Simulation summary

gaseous Si(CH3)3(NHSiH2OSiH2OSiH2OSiH2OSi(CH3)3) by ωB97X-D3(BJ) -> electric dipole moment 2.26 D
gaseous Si(NMe2)3(OH) by PBE0-D3(BJ) -> molecular dipole moment 1.22 D, HOMO energy, E_HOMO -5.99 eV, computed E_gap (HOMO-LUMO) 5.70 eV, zero-point vibrational energy 692.0 kJ mol⁻¹, standard entropy S° at 298 K 524 J/(mol K), harmonic frequency of the mode with the highest IR intensity 1028 cm⁻¹